Calculated properties

Formula & Symmetry & Case & Method & Remark & Result \\
\hline
ZrTiNi & P4/nmm & - & BLYP & - & enthalpy of formation -0.30 eV/atom \\
SrNiCu$_2$ & R3m, No. 160 & - & HSE06 & - & enthalpy of formation -0.02 eV/atom \\
CsLiMgTe$_2$ & I-4m2, No. 119 & - & WC & - & m$_e$* 0.37 m_0 \\
Pb$_4$HgS$_3$Se$_2$ & R3m, No. 160 & - & HSE03+SOC & - & volume 27.0 A^3/atom \\
ZrNiP & P-6m2, No. 187 & - & PET-OMat-S (machine-learned potential) & without LO-TO splitting & highest Γ-point phonon frequency 430 cm⁻¹ \\
Ag$_2$Zn$_2$In$_2$TeSe$_5$ & P1, No. 1 & - & mBJ & - & calculated direct band gap 0.979 eV \\
InAlGaAs$_2$Sb & Cm, No. 8 & - & MACE-MPA-0 (machine-learned potential) & - & isotropic shear modulus μ (Hill approximation) 23.34 GPa; E$_{VRH}$ 60.75 GPa; maximum zone-centre vibrational frequency of the computational cell 330.7 cm⁻¹; alloy formation enthalpy from the Cm parent compounds InGa$_2$As$_2$Sb and InAl$_2$As$_2$Sb 5.270 meV per atom; Voigt-Reuss-Hill Poisson ratio ν$_{VRH}$ 0.301; empirical-model Hv 3.525 GPa \\
RbMgBi & P4/nmm, No. 129 & -1.5% equibiaxial strain in (110) & TPSS & - & calculated direct band gap 0.576 eV \\